DFT results

| compound | symmetry | system | method | result |
|---|---|---|---|---|
| trigonal ZrTa₂SiC₄ | P3m1 | (112̄0) face, film 6.7 angstroms in thickness | HSE06 | theoretical min. direct gap 0.800 eV |
| Cd3Hg2Se2Te3 | Cm | - | HSE06 | theoretical min. direct gap 0.678 eV |
| orthorhombic YFBr₂ | Immm | free-standing 2D crystal, 3L | HSE06+D3 | theoretical min. direct gap 5.116 eV |
| Cs3Rb2I5 | C2/m | - | HISS | theoretical min. direct gap 5.193 eV; reciprocal of the direction-averaged inverse hole effective mass 1.317 m_0 |
| triclinic InAlSe₂ | P1̄ | - | PBEsol | theoretical min. direct gap 0.851 eV |
| rhombohedral PtS₂ | R3̄m | free-standing 2D crystal, 3L | HSE06+D3 | theoretical min. direct gap 2.155 eV; reciprocal of the direction-averaged inverse hole effective mass 0.873 m_0 |
| In3Ga2AsSb4 | Cm | (010) surface, 8.9 Å film | r2SCAN | theoretical min. direct gap 0.986 eV |
| rhombohedral SrIn₂P₂ | R3̄m | - | HSE06 | theoretical min. direct gap 0.852 eV |